Simulation summary

Bi$_2$AsS$_2$ in No. 12 by GLLB-SC => computed minimum direct gap minus fundamental gap from GLLB-SC 0.03 eV
LiSrGaN2 in P21/c by GLLB-SC => computed minimum direct gap minus fundamental gap from GLLB-SC 0.00 eV